First-principles data

rambergite (MnS) by r2SCAN+rVV10 => d33,max 6.6 pC/N, maximum longitudinal piezoelectric constant e33 0.29 C/m2, maximum e31,f 0.33 C/m2, hydrostatic piezoelectric coefficient dh 1.1 pC/N, minimum principal strain per unit electric field along the polar axis -5.2 pC/N, largest shear component of the piezoelectric tensor dij 9.8 pC/N
LiNbO3-type FeScO3 [R3c] by r2SCAN+U => d33,max 5.2 pC/N, maximum longitudinal piezoelectric constant e33 1.35 C/m2, maximum e31,f 0.24 C/m2, hydrostatic piezoelectric coefficient dh 4.9 pC/N, minimum principal strain per unit electric field along the polar axis -0.2 pC/N, largest shear component of the piezoelectric tensor dij 5.8 pC/N
α-BiFeO3 by r2SCAN+U => d33,max 86.3 pC/N, maximum longitudinal piezoelectric constant e33 4.97 C/m2, maximum e31,f 5.82 C/m2, hydrostatic piezoelectric coefficient dh 27.9 pC/N, minimum principal strain per unit electric field along the polar axis 5.4 pC/N, largest shear component of the piezoelectric tensor dij 166.8 pC/N